{"formula": "low-density a-InGaZnO4 (ρ = 4.75 g/cm³)", "case": "In atom (bonded to 4 O and 1 H; to 5 O without the defect; 1.97 Å from the defect) at an O vacancy holding two H (charge +2; as one H on metal and a hydroxyl; the missing O was bonded to 2 In and 1 Ga; nearest metals Ga at 1.7 Å, In at 2.0 Å, In at 2.4 Å, Ga at 3.3 Å and Zn at 3.8 Å)", "xc": "LAK on r²SCAN geometries", "remark": "such values missed their lab check, which had only other elements; a learned potential made the glass", "¹¹⁵In C_Q [MHz]": -81}
{"formula": "amorphous In-Ga-Zn oxide (In:Ga:Zn = 3:1:2)", "case": "In atom (with a share of the trapped electrons; neighbours O at 2.03, 2.17 and 2.17 Å; nearest metal In at 2.67 Å; 4.28 Å from the defect) at interstitial H (charge -1; as a hydroxyl; nearest metals Zn at 2.5 Å, Ga at 2.6 Å, Zn at 2.6 Å, Zn at 2.6 Å and In at 2.7 Å)", "xc": "LAK on r²SCAN geometries", "remark": "such values missed their lab check, which had only other elements; a learned potential made the glass; it may ionize in a larger cell; metals trap two of the electrons, and in HSE06 such forms are almost never as stable as charge +1; includes a lasting rearrangement of the glass", "¹¹⁵In C_Q [MHz]": 427, "quadrupole asymmetry parameter η": 0.66}
{"formula": "amorphous In2O3", "case": "In atom (bonded to 5 O at 2.02 to 2.23 Å), defect-free, quenched sample 4", "xc": "HSE06 on r²SCAN geometries", "remark": "such values missed their lab check, which had only other elements; a learned potential made the glass", "¹¹⁵In C_Q [MHz]": -250}
{"formula": "amorphous In-Ga-Zn oxide (In:Ga:Zn = 2:1:2)", "case": "In atom (bonded to 5 O; to 6 O without the defect; 2.54 Å from the defect) at an O vacancy (charge 0; the missing O was bonded to 3 In; nearest metals In at 1.8 Å, In at 1.9 Å, In at 2.5 Å, In at 3.2 Å and Zn at 3.5 Å)", "xc": "LAK on r²SCAN geometries", "remark": "such values missed their lab check, which had only other elements; a learned potential made the glass", "¹¹⁵In C_Q [MHz]": -312}
{"formula": "In-Ga-Zn oxide (amorphous, 10:1:1 metal atomic ratio)", "case": "In atom (bonded to 4 O; to 5 O without the defect; 3.33 Å from the defect) at interstitial H (charge -1; as a hydroxyl; nearest metals In at 2.6 Å, Ga at 2.7 Å, In at 2.7 Å, In at 3.1 Å and Zn at 3.2 Å)", "xc": "LAK on r²SCAN geometries", "remark": "such values missed their lab check, which had only other elements; a learned potential made the glass; metals trap two of the electrons, and in HSE06 such forms are almost never as stable as charge +1; includes a lasting rearrangement of the glass; the sign means little, as η is near 1", "¹¹⁵In C_Q [MHz]": -248}
{"formula": "amorphous indium-zinc oxide (2:1 In:Zn)", "case": "In atom (bonded to 5 O at 2.05 to 2.20 Å), defect-free, quenched sample 2", "xc": "r²SCAN with semicore states", "remark": "such values missed their lab check, which had only other elements; a learned potential made the glass", "¹¹⁵In C_Q [MHz]": 347}
{"formula": "amorphous In-Ga-Zn oxide (In:Ga:Zn = 5:1:6)", "case": "In atom (bonded to 4 O; 2.84 Å from the defect) at interstitial H (charge +1; as a hydroxyl; nearest metals Zn at 2.5 Å, Zn at 2.6 Å, In at 2.6 Å, In at 2.6 Å and In at 2.8 Å)", "xc": "HSE06 on r²SCAN geometries", "remark": "such values missed their lab check, which had only other elements; a learned potential made the glass; the sign means little, as η is near 1", "¹¹⁵In C_Q [MHz]": -197}
{"formula": "amorphous indium-zinc oxide (1:1 In:Zn)", "case": "In atom (bonded to 6 O; 3.95 Å from the defect) at an O vacancy holding two H (charge +2; as one H on metal and a hydroxyl; the missing O was bonded to 3 In and 1 Zn; nearest metals Zn at 1.9 Å, In at 2.2 Å, In at 2.2 Å, In at 2.7 Å and Zn at 3.3 Å)", "xc": "HSE06 on r²SCAN geometries", "remark": "such values missed their lab check, which had only other elements; a learned potential made the glass; the structure isn't a minimum in HSE06", "¹¹⁵In C_Q [MHz]": -180}
{"formula": "amorphous indium-gallium oxide (1:1 In:Ga)", "case": "In atom (bonded to 6 O at 2.11 to 2.28 Å), defect-free, quenched sample 1", "xc": "HSE06 on r²SCAN geometries", "remark": "such values missed their lab check, which had only other elements; a learned potential made the glass", "¹¹⁵In C_Q [MHz]": 163}
{"formula": "In-Ga-Zn oxide (amorphous, 3:1:1 metal atomic ratio)", "case": "In atom (bonded to 5 O and 1 H; to 6 O without the defect; 1.84 Å from the defect) at an O vacancy holding two H (charge 0; as two H on metals; the missing O was bonded to 3 In; nearest metals In at 2.0 Å, In at 2.2 Å, In at 2.5 Å, Zn at 2.6 Å and In at 3.6 Å)", "xc": "HSE06 on r²SCAN geometries", "remark": "such values missed their lab check, which had only other elements; a learned potential made the glass", "¹¹⁵In C_Q [MHz]": 130}
{"formula": "amorphous In-Ga oxide (In:Ga = 3:1)", "case": "In atom (bonded to 5 O; to 6 O without the defect; 3.88 Å from the defect) at an O vacancy holding two H (charge 0; as two H on metals; the missing O was bonded to 1 In and 2 Ga; nearest metals Ga at 1.8 Å, In at 2.2 Å, Ga at 2.5 Å, Ga at 2.9 Å and Ga at 3.5 Å)", "xc": "HSE06 on r²SCAN geometries", "remark": "such values missed their lab check, which had only other elements; a learned potential made the glass", "¹¹⁵In C_Q [MHz]": 208}
{"formula": "In-Ga-Zn oxide (amorphous, 1:3:2 metal atomic ratio)", "case": "In atom (bonded to 4 O; to 5 O without the defect; 3.36 Å from the defect) at an O vacancy (charge +2; the missing O was bonded to 1 In, 1 Ga and 1 Zn; nearest metals In at 2.4 Å, Zn at 2.4 Å, Ga at 3.2 Å, Ga at 3.3 Å and In at 3.4 Å)", "xc": "HSE06 on r²SCAN geometries", "remark": "such values missed their lab check, which had only other elements; a learned potential made the glass; includes a lasting rearrangement of the glass", "¹¹⁵In C_Q [MHz]": -282}
{"formula": "amorphous In-Zn oxide (In:Zn = 1:2)", "case": "In atom (bonded to 5 O at 2.06 to 2.33 Å), defect-free, quenched sample 1", "xc": "HSE06 on r²SCAN geometries", "remark": "such values missed their lab check, which had only other elements; a learned potential made the glass", "¹¹⁵In C_Q [MHz]": -232}
{"formula": "In-Ga-Zn oxide (amorphous, 4:2:3 metal atomic ratio)", "case": "In atom (bonded to 6 O; 3.92 Å from the defect) at an O vacancy holding one H (charge +1; as H on metal; the missing O was bonded to 1 In, 1 Ga and 1 Zn; nearest metals Ga at 1.8 Å, In at 2.1 Å, Zn at 2.4 Å, In at 3.2 Å and Zn at 3.3 Å)", "xc": "LAK on r²SCAN geometries", "remark": "such values missed their lab check, which had only other elements; a learned potential made the glass", "¹¹⁵In C_Q [MHz]": 186}
{"formula": "amorphous In-Ga-Zn oxide (In:Ga:Zn = 2:3:1)", "case": "In atom (bonded to 5 O and 1 H; to 6 O without the defect; 1.89 Å from the defect) at an O vacancy holding one H (charge +1; as H on metal; the missing O was bonded to 2 In and 1 Ga; nearest metals Ga at 1.7 Å, In at 2.1 Å, In at 3.3 Å, In at 3.5 Å and Ga at 3.6 Å)", "xc": "r²SCAN", "remark": "such values missed their lab check, which had only other elements; a learned potential made the glass", "¹¹⁵In C_Q [MHz]": -189, "quadrupole asymmetry parameter η": 0.18}
{"formula": "In-Ga-Zn oxide (amorphous, 2:1:1 metal atomic ratio)", "case": "In atom (bonded to 5 O; 2.65 Å from the defect) at an O vacancy holding one H (charge +1; as H on metal; the missing O was bonded to 3 In and 1 Zn; nearest metals Zn at 1.9 Å, In at 2.1 Å, In at 2.5 Å, In at 2.6 Å and Zn at 3.5 Å)", "xc": "r²SCAN", "remark": "such values missed their lab check, which had only other elements; a learned potential made the glass", "¹¹⁵In C_Q [MHz]": 395, "quadrupole asymmetry parameter η": 0.14}
{"formula": "amorphous indium-zinc oxide (5:1 In:Zn)", "case": "In atom (bonded to 6 O; 3.88 Å from the defect) at an O vacancy (charge 0; the missing O was bonded to 4 In; nearest metals In at 2.1 Å, In at 2.2 Å, In at 2.6 Å, In at 2.7 Å and Zn at 3.3 Å)", "xc": "HSE06 on r²SCAN geometries", "remark": "such values missed their lab check, which had only other elements; a learned potential made the glass; the structure isn't a minimum in HSE06", "¹¹⁵In C_Q [MHz]": 162}
{"formula": "In-Ga-Zn oxide (amorphous, 1:1:2 metal atomic ratio)", "case": "In atom (bonded to 6 O; 3.61 Å from the defect) at an O vacancy (charge 0; the missing O was bonded to 1 In, 1 Ga and 2 Zn; nearest metals Zn at 1.6 Å, In at 1.9 Å, Zn at 2.3 Å, Ga at 2.5 Å and Zn at 3.2 Å)", "xc": "HSE06 on r²SCAN geometries", "remark": "such values missed their lab check, which had only other elements; a learned potential made the glass; it may ionize in a larger cell; includes a lasting rearrangement of the glass", "¹¹⁵In C_Q [MHz]": 177}
{"formula": "In-Ga-Zn oxide (amorphous, 5:1:3 metal atomic ratio)", "case": "In atom (neighbours O at 1.99, 2.09, 2.15, 2.17 and 2.23 Å; nearest metal Zn at 2.93 Å; 2.33 Å from the defect) at an O vacancy (charge +2; the missing O was bonded to 3 In and 1 Zn; nearest metals In at 2.3 Å, In at 2.3 Å, Zn at 2.6 Å, In at 2.6 Å and In at 3.7 Å)", "xc": "HSE06 on r²SCAN geometries", "remark": "such values missed their lab check, which had only other elements; a learned potential made the glass; the sign means little, as η is near 1", "¹¹⁵In C_Q [MHz]": -290, "quadrupole asymmetry parameter η": 0.92}